Simulation summary

crystal; system; theory; remark; result
splitting of the silicon model compound Si(SiH3)F2-SiH3 at the Si-Si bond by the F⁻ anion in water; 3 further explicit waters, etchant at 1 mol/L, associative path; r²SCAN-D4/SMD//B3LYP-D4; this method missed its lab check; "complexation free energy at 25 °C (reactant complex minus separated reactants) 28.5 kJ/mol; Gibbs free energy of the first intermediate (adduct) relative to the separated reactants at 25 °C -7.6 kJ/mol; relative free energy of the bond-cleaved second intermediate bearing a new group on its center (25 °C, sum of isolated reactants set to zero) 46.1 kJ/mol; ΔG(25 °C) for separated reactants → TS3 (H transfer accompanying Si–O formation) 46.5 kJ/mol; relative free energy of the product complex (PC) at 25 °C, with the sum of the isolated reactants set to zero -121.5 kJ/mol"
dissociation of adsorbed CH3CHCH3 into adsorbed CH3CCH3 and H on the N/Ti-terminated TiN(100) surface; -; rev-vdW-DF2; -; "breaking C-H bond distance at the TS 2.29 angstrom; magnitude of the imaginary vibrational wavenumber at the saddle point, slab kept rigid 290 cm-1; Q_ads^TS (Bader, net) -0.78 e; E_ZPE(TS) − E_ZPE(IS) -0.20 eV"